Crystal	Symmetry	System	experimental value	Functional	Remark	Result
GeSi3	R3m	(11-20)-oriented surface, film thickness: 3.9 Å, termination: H	-	PBEsol	-	E_vac − E_VBM 5.0 eV
HfNbCN	P-6m2	(11-20)-oriented surface, 7.4 Å slab	-	PBE	doubtful: it includes the strain energy of another functional's geometry	E_surf 1.6 J/m²
AgCuAl3	P3m1	(11-20) surface, 8.4 Å film	-	r²SCAN	-	average nearest-neighbor distance ⟨dNN⟩ 2.523 Å; slab thickness d between the centres of the outermost atoms 6.692 Å; minimum nearest-neighbour distance 2.443 Å
NaTh3	Pm-3m	-	-	r2SCAN+SOC	-	density of states within about 0.4 eV of the Fermi energy 1.296 states/eV per atom
hexagonal antiperovskite LiBa3N	-	In_Li, 1-in-6 replacement	-	PBEsol	-	density of states within about 0.4 eV of the Fermi energy 0.786 states/eV per atom
CuI	P3m1	sheet, 2 ML	-	PBE+D3(BJ)	-	mh* (harmonic average over directions) 0.503 m₀
TiMo	Cmmm	(010) surface, 6.9 Å film	-	r²SCAN	-	work function φ 4.7 eV
BaCdSbF	P4/nmm	(100) surface, 4.6 Å film	-	PBE+D3(BJ)	-	conduction band minimum below the vacuum level 3.0 eV
hcp Co	P63/mmc	(0001) surface, 14.1 Å film	-	PBE	-	density of states within about 0.2 eV of the Fermi energy 0.907 states/eV per atom; DOS spin polarization near EF -66.42 %; maximum site-projected spin moment 1.745 μB
CrSiTe3	R-3	Ga_Si, 1-in-6 replacement	-	PBE+D3(BJ)	doubtful: the moment doesn't fit the electron count, so bands are partly filled on this k-mesh	total magnetic moment per cell 18.12 μB; maximum site-projected spin moment 2.835 μB
Mg2Cd2Se3Te	P3m1	-	-	HSE06@PBE	-	computed smallest valence-to-conduction band gap at the same k-point 1.644 eV
Li18Si3Ge5	P3m1	-	-	PW91	-	formation energy per atom -0.3 eV per atom
YAl2N3	P-3m1	neutral Y_Al, 24-site supercell	-	HSE06	-	computed maximum gap around the Fermi energy 1.596 eV; computed energy gap between occupied and unoccupied states 1.596 eV
rutile-type SiO2	-	(100)-oriented surface, 4.2 Å slab	SiO2 (amorphous): ionisation energy 9.4 eV	HSE06@PBE	-	E_vac − E_VBM 10.2 eV
gamma-In2S3	P-3m1	sheet, 3 ML	-	PBE+D3(BJ)	-	E_vac − E_VBM 6.7 eV
Sc2In3AlN6	C2/m	-	-	r²SCAN	-	mh* (harmonic average over directions) 0.555 m₀